Calculated properties

At the r²SCAN+rVV10 level, the etch step (*O)SiCl3 + HCl(g) → *OH + SiCl4(g) (HCl breaking the last Si-O back bond; once the site has reacted with 1 HCl) on hydroxylated α-quartz SiO<sub>2</sub>(0001) (9.7 geminal silanols/nm²) (1.44 nm² slab model) shows a vacuum-referenced highest occupied eigenvalue of the slab prior to the step of -8.04 eV, a LUMO level of the slab before the etch step (E<sub>vac</sub> = 0) of -1.72 eV and a change in the slab's outward dipole per simulation cell on going from the unreacted surface to the saddle point of -0.15 e Å.